Simulation summary

* orthorhombic Na3AuTe2 in Ibam: DD-r2SCANH with spin-orbit coupling minimum direct energy gap less the fundamental gap with the dielectric-dependent hybrid DD-r²SCANH 0.34 eV
* CsSbO2 in C2/c: DD-r2SCANH with spin-orbit coupling minimum direct energy gap less the fundamental gap with the dielectric-dependent hybrid DD-r²SCANH 0.03 eV
* monoclinic GaAlTe3 in Cc: DD-r2SCANH with spin-orbit coupling minimum direct energy gap less the fundamental gap with the dielectric-dependent hybrid DD-r²SCANH 0.24 eV